Simulation summary

We ran r2SCAN+rVV10 on Na2ZnTe2 (space group Ibam, no. 72) and found that its wavenumber of the softest optical phonon is 59 1/cm, its top of the phonon spectrum at Γ with the LO–TO correction applied is 202 1/cm and its in-phase vibration frequency of Na and its periodic replicas is 129 1/cm.
We ran r2SCAN+rVV10 on NaAlBrCl3 (space group Cm, no. 8) and found that its wavenumber of the softest optical phonon is 62 1/cm, its top of the phonon spectrum at Γ with the LO–TO correction applied is 521 1/cm and its in-phase vibration frequency of Na and its periodic replicas is 95 1/cm.
We ran r2SCAN+rVV10 on Pd2TiTe2 (space group I-42d, no. 122) and found that its wavenumber of the softest optical phonon is 75 1/cm and its top of the phonon spectrum at Γ with the LO–TO correction applied is 251 1/cm.
We ran DFT (r2SCAN) on V2BeC2 (space group R-3m, no. 166) and found that its wavenumber of the softest optical phonon is 119 1/cm, its highest Γ-point phonon frequency without LO–TO splitting is 782 1/cm and its RMS phonon frequency is 517 1/cm.